DFT results

Ga2Al2BP5 (No. 160)
functional: GFN1-xTB (tight binding)
volume: 20 Å³/atom

ordered In0.4Ga0.6P0.8Sb0.2 (No. 8)
functional: GAM
mean electron mass: 0.09 m_e

CrSi2-type WAl2
functional: LAK
density of states within about 0.2 eV of the Fermi level: 0.689 states/eV per atom

Ni5Al6 intermetallic (No. 71)
functional: DFT (LDA)
volume: 12 Å³/atom